When K2GeSe4 (space group P21/c) is calculated with r²SCAN+rVV10, the electron mass (along b) is 3.3 m_e, the electron mass (at 6° from the normal to the ab plane) is 4.2 m_e and the electron mass (at 6° from a) is 5.8 m_e.
When ZrCo5B2 (space group #71) is calculated with r2SCAN, the net magnetic moment is 0.7 μB per atom.
We ran r2SCAN on MnPt2Cu (space group #139) and found that its volume is 14 Å³ per atom.
We ran HSE06 on Ag3PdCl7 (space group #8) and found that its calculated band gap is 1.1 eV.